Simulation summary

We ran HSE on near-interface Si dangling bond (back bonds: 2 Si, 1 O) in HfO₂ on Si(001) (0.4 Å into the Si from interface 1, the upper (001) face of Si against HfO2, total charge +1, reaction: Si-H → bare Si + H in a nearby bond) (remark: one path at one site in one model; this method missed its lab check) and found that its E_TS (ref. neutral passivated site + h⁺ at the Si VBM) is 2.50 eV and its product-state energy relative to the isolated neutral passivated site and a hole at the top of the Si valence band is 1.60 eV.